[r2SCAN+U] Zn2FeWO6 (P1, No. 1): volume per atom = 10.9 A^3/atom
[DFT-HSE06] Cs2NbSeCl5 (I4mm, No. 107): formation energy from the elements = -1.69 eV per atom
[HSEsol] Tl2AuInS4 (I4/mcm, No. 140): formation energy from the elements = -0.36 eV per atom
[DFT-HSE06] BaLu3ZrN5 (P21/m): calculated direct band gap = 0.61 eV
[DFT-r2SCAN] Mn2FeBe3 (C2/m, No. 12): volume per atom = 9.8 A^3/atom
[r2SCAN+rVV10] LiSrN (P42/mmc, No. 131): volume per atom = 17.8 A^3/atom
[a learned potential, on a structure that the potential relaxed and DFT didn't] Lu2In3Ta5O20 (P2/c, No. 13): mean atomic volume of the structure optimised with a machine-learned potential and not with DFT = 12.08 A^3/atom, E_f (MLIP energy and geometry, not DFT-relaxed) = -3.029 eV per atom, energy relative to competing phases from a machine-learning potential, on a geometry optimized with the potential but not with DFT = 9 meV atom⁻¹
[DFT-PBE] TaSn2 (Fddd): net magnetic moment μ = 0.00 Bohr magnetons per atom
[DFT-HSE06] Bi2WO6 (C2/m, No. 12): calculated E_gap = 3.20 eV
[r2SCAN+D4] LaBiOSe2 (P21/m, No. 11): density ρ = 6.91 g/cc
[PBEsol+DMFT at 600 K with a fixed double counting] Mn3RhC (Pm-3m, No. 221), double counting: fixed, kelvin: 600: share of the density of states projected onto magnetic ions at the poorer gap edge in dynamical mean-field theory (0 if there is no gap or a wide band sets it) = 0.0 %
[G₀W₀@r2SCAN, before the exciton] KSnCl3 (Pnma, No. 62): calculated fundamental gap from G0W0 without electron–hole interaction = 5.04 eV
[r2SCAN+rVV10] Bi2MgO6 (P42/mnm, No. 136): shear modulus = 70 GPa, elastic modulus = 181 GPa
[DFT-r2SCAN] IrVF6 (Fm-3m) (remark: the magnetic order is undecided): net magnetic moment μ = 0.25 Bohr magnetons per atom
[r2SCAN+rVV10] PbAlF5 (C2/m, No. 12): bulk modulus B = 64 GPa
[r2SCAN+U] Na2Li3Fe5O10 (P-1, No. 2): formation energy from the elements = -1.85 eV per atom